Computed values

compound; space group; case; theory; remark; result
film of Co2Al9(101) (P21/c) on V3Sn(111) (Pm-3n); -; -; r2SCAN+rVV10; the work of separation and contact potential missed their lab checks; ΔΦ (Co2Al9 relative to V3Sn) 0.17 eV
Ga4SnSb2Se; I-42m; Se vacancy; HSE06 hybrid DFT; -; "(0/+2) defect level above the top of the valence band 0.03 eV; (0/+2) defect level below the bottom of the conduction band 0.64 eV; (-2/0) defect level above the top of the valence band 0.54 eV; (-2/0) defect level below the bottom of the conduction band 0.14 eV"
monoclinic BaSiO3; C2/c, No. 15; mobile holes (h⁺); r2SCAN+SOC; The holes are so heavy that they may hop rather than move in bands, which the calculation assumes; (PF/τ)_max (300 K) 3.7 ×10¹⁰ W/(m K² s)
monoclinic Ba8RhPd2; C2/m, No. 12; -; r2SCAN+rVV10; -; "total DOS at the Fermi energy 0.55 per eV per atom; bare linear specific-heat coefficient γ_b 14.3 mJ/(mol K²)"
monoclinic Ce2NiIr; P21/m, No. 11; 193Ir Mössbauer spectrum; r2SCAN meta-GGA; -; "Ir quadrupole splitting -4.58 mm/s; principal EFG component V_zz at the Ir site -26.8 ×10²¹ V/m²; EFG asymmetry parameter η at the Ir site 0.82"
orthorhombic RhIr2Zn8; Immm, No. 71; -; r2SCAN meta-GGA; -; "principal EFG component V_zz at the Ir site -20.4 ×10²¹ V/m²; EFG asymmetry parameter η at the Ir site 0.99; magnitude of e²qQ/h at the Ir site 402 MHz; highest zero-field quadrupole resonance frequency of the Ir nuclei 231 MHz"
Li5MoBr8; Cmmm; -; r2SCAN+SOC; -; "MAE/V 0.0037 MJ/m³; E_MAE 0.0076 meV per magnetic atom"
rhombohedral Ba4NiOs2O12; R-3m, No. 166; -; r2SCAN meta-GGA; -; "T_C 175 K; spin-wave stiffness 253 meV Å²; exchange stiffness constant 1.6 pJ/m"
Ta6Nb3Au; P21/m; 197Au Mössbauer spectrum; r2SCAN meta-GGA; -; "Au quadrupole splitting 0.70 mm/s; principal EFG component V_zz at the Au site 6.60 ×10²¹ V/m²; EFG asymmetry parameter η at the Au site 0.04"
trigonal CeMoF6; P312, No. 149; -; r2SCAN+U; -; "fluorine 2p occupation number per atom 5.5; occupied F 2p band center relative to the valence band maximum -5.57 eV"
K2Pd(SO4)2; P-1; at 300 K; r2SCAN meta-GGA; -; "median free path of the heat carriers 8.6 nm; median lifetime of heat-carrying phonons 3.7 ps"
trigonal Sr5Nb4O15; P-3c1, No. 165; mobile holes (h⁺); r2SCAN+SOC; The holes are so heavy that they may hop rather than move in bands, which the calculation assumes; "Seebeck coefficient at 900 K and a carrier concentration of 1e+18 cm⁻³ 847 μV/K; Seebeck coefficient at 900 K and a carrier concentration of 1e+19 cm⁻³ 649 μV/K; Seebeck coefficient at 900 K and a carrier concentration of 1e+20 cm⁻³ 450 μV/K; Seebeck coefficient at 900 K and a carrier concentration of 1e+21 cm⁻³ 251 μV/K"
film of SiC(110) (F-43m) on CoSb3(110) (Im-3); -; -; r2SCAN+rVV10; -; "work per unit area to separate the interface into two free surfaces 1.70 J/m²; interface dipole 0.56 eV"
cubic Ta4Co2C; Fd-3m, No. 227; neutral Ta-site vacancy, Wyckoff 16c, x = 0, y = 0, z = 0, tantalum-rich; r2SCAN meta-GGA; ends as Co on Ta's site, 4.2 Å from a vacancy of Co; defect formation enthalpy ΔH_f 2.83 eV
β-Ga2O3; C2/m, No. 12; Ga-site Zr, lattice site 4i, frac. coords [0.34, 0, 0.19]; r2SCAN with HSE06 band edges; further charges may be stable; (0/+1) defect level above the top of the valence band 4.15 eV
monoclinic La4AuAl; P21/m, No. 11; 197Au Mössbauer spectrum; r2SCAN meta-GGA; -; "Au quadrupole splitting 3.54 mm/s; principal EFG component V_zz at the Au site 32.2 ×10²¹ V/m²; EFG asymmetry parameter η at the Au site 0.48"